rev-vdW-DF2 predicts that CCCHCHO adsorbed on Cu(111) has a nearest-neighbour C_ads–Cu_surf distance of 1.93 Å, a nearest-neighbour O_ads–Cu_surf distance of 2.07 Å, a longest C-C bond length in the adsorbate of 1.39 Å, a longest C–H bond in the adsorbed species of 1.10 Å and an internal C-O bond length of the adsorbate of 1.31 Å.